Computed values

* zinc-blende SiGe in F-43m, Co on Si's site, an ordered alloy, charge -1, spin 1, about Cs symmetry, nucleus: Si with 4 Ge at 2.39 to 2.41 Å, 3.93 Å from the atom with the most spin, mean of 4 alike: DD-PBE0 on HSE06 geometries (remark: the isotropic part lacks core polarization) ²⁹Si Fermi contact term -10.0 MHz, A_dip(²⁹Si) (A∥ = A_iso + 2A_dip) -1.32 MHz
* Al_Ga + F near the interface of amorphous HfO2 on amorphous InGaZnO4, 1.0 Å into the a-InGaZnO4 from interface 1: DFT (r2SCAN) (remark: one site in one model; a metastable level in HSE06; the glass itself may hold the carrier; the passivant doesn't stay bonded at the defect; includes a wider rearrangement of the stack; the same calculation in HSE06 missed its lab check) Fermi level above the amorphous InGaZnO4 VBM at which charge states 0 and -1 have equal formation energy 0.88 eV
* dicobalt hexacarbonyl tert-butylacetylene adsorbed on amorphous Al2O3 with 7.2 F per nm², adsorbed without dissociation, 0.45/nm²: r2SCAN+rVV10 (remark: one small patch, and a learned potential made the glass; the surface is metastable, as it has a lower form) min. d(O–Al), adsorbate O to surface Al 2.01 Å, largest-magnitude change in Co-C bond length on adsorption (signed) 0.053 Å, largest-magnitude change in C-O bond length on adsorption (signed) 0.034 Å, maximum adsorption-induced Co–Co bond length change 0.017 Å
* C_Si at the coincidence-site interface between C54 TiSi2(001) and bilayer graphene, 1 solute per 0.59 nm² of interface area, 1:4 surface unit-cell matching, 0.1° relative rotation, graphene strains -2.8% and -3.4%, a ≤ b ≤ c axis order: rev-vdW-DF2 (remark: the same calculation in r2SCAN missed its lab check; an idealized interface, with no sites tried inside the graphene; the fracture surfaces are metastable) Rice-Wang change in cleavage work per impurity atom (negative when embrittling), impurity left on the TiSi2 side of the cleaved interface -0.60 eV
* vapor-phase ligand metathesis of RhCl3 with In(CH3)3 giving Rh(CH3)Cl2 and In(CH3)2Cl: r2SCAN-D4//ωB97X-D3(BJ) (remark: not checked against measurements; a ground state's spin is unsure) enthalpy change of the reaction at 298 K -165.6 kJ/mol
* Pd at the coincidence interface of Ir(111) with O-terminated α-quartz SiO2(0001), one solute atom per 0.83 nm², matched at 13:4 surface cells, rotated by 13.9°, SiO2 strained by -0.4% and -0.4%: RPBE (remark: not checked against measurements; an idealized interface, with no sites tried inside the SiO2; the partner has distorted) min E_seg vs. substitutional solute in bulk Ir (E_seg < 0: segregation favored) -0.88 eV
* Ru2Al3 in I4/mmm, Os2Al3-type crystal, [110] tensile test, cell otherwise free to relax: DFT (r2SCAN) separation of the ruthenium–aluminum neighbours most extended by the load at 0% applied tensile strain 2.512 Å, separation of the ruthenium–aluminum neighbours most extended by the load at 1% applied tensile strain 2.529 Å, separation of the ruthenium–aluminum neighbours most extended by the load at 2.5% applied tensile strain 2.555 Å, separation of the ruthenium–aluminum neighbours most extended by the load at 5% applied tensile strain 2.600 Å, separation of the ruthenium–aluminum neighbours most extended by the load at 7.5% applied tensile strain 2.647 Å
* β-Si3N4(0001) with 6.0 NH2 and 6.0 NH per nm², band of the C-C stretch of CH bonded to two C (mixed with the bend of CH bonded to two C; the 2nd highest in wavenumber of 3 such; one mode per cell) at the reacting site after the step N-H* + SiPh(OMe)3 → N-SiPh(OMe)2* + MeOH, 1.5 nm² cell: r2SCAN+rVV10 (remark: not checked against measurements; the product may have lower forms) per-cell infrared absorption intensity for light polarized normal to the surface 0.4 km/mol